Simulation summary

bare (100)-oriented TiN relative to amorphous Si3N4 with surface group densities of 4.3 nm⁻² for NH2 and 4.3 nm⁻² for NH, initial uptake of bis(ethylcyclopentadienyl)ruthenium after the inhibitor 1,3-dimethylimidazol-2-ylidene (100 Pa; a full layer wherever it stays), precursor partial pressure 10 Pa | transition-state theory on rev-vdW-DF2//r2SCAN+rVV10 (no better than guessing on published processes) (remark: this method missed its lab check on sticking probabilities; first steps on ideal surfaces, not a film's selectivity; one patch of a glass that a learned potential made; the limits are for a further step that takes 1 s or no time; the slab has a lower form; this approach missed its lab check on selectivity; uptake on Si3N4 is rough; uptake on TiN(100) is rough) | lower limit of log10 of the uptake rate on TiN(100) over that on Si3N4 (150 °C) 14.8 | upper limit of log10 of the uptake rate on TiN(100) over that on Si3N4 (150 °C) 18.7